According to HSE06+D3, K₄Na₂(O₂)₃ (space group Pbca, #61) has a magnetization M of 0.00 Bohr magnetons per atom. According to DFT (r2SCAN), the Cs₃LuH₆(11̄0) surface (space group P1̄, #2) (remark: the crystal distorts in a learned potential) has an ionization potential (semilocal DFT) of 4.74 eV and an electron affinity at the semilocal level of 1.69 eV. According to DFT (r2SCAN), Pt₃Ga₄Ge₃ (space group Im3̄m, #229) has a magnetization M of 0.00 Bohr magnetons per atom. At the HSEsol level, Mg13AlTe7Se7 (space group R3) shows a calculated energy gap of 0.00 eV. At the DFT (PBEsol) level, LaCoAl (space group C2/m, #12) shows a density ρ of 6.42 g/cm³. According to DFT (r2SCAN), the Co₃Al₃Si(101̄1) surface (space group R3̄m, #166) has a γ_surf of 1.78 J m-2. According to DFT (r2SCAN), Sr₃Ca₃CuNi₄O₁₅ (space group C2, #5) has a rigidity modulus of 50 GPa and a Young's modulus of elasticity of 131 GPa. According to DFT (r2SCAN), the PdBi(112̄2) surface (space group P6₃/mmc, #194) (slab: large) has an E_ads of COOH (r2SCAN) of -0.54 eV, an E_ads of HCOO (r2SCAN) of -0.81 eV and an E_ads(COOH) − E_ads(HCOO) (r2SCAN) of 0.27 eV. At the DFT (r2SCAN) level, ZnTaAsO6 (space group P2/m) shows a magnetization M of 0.00 Bohr magnetons per atom. According to hybrid DFT (HSE06), Ru₄Si₇ (space group R3, #146) has a calculated energy gap of 0.00 eV. According to r2SCAN+U, SrCuGaTeO6 (space group P-1) has a density ρ of 5.53 g/cm³. At the B3LYP level, LiCu₁₅InB₁₅S₃₂ (space group P1, #1) shows a magnetization M of 0.00 Bohr magnetons per atom.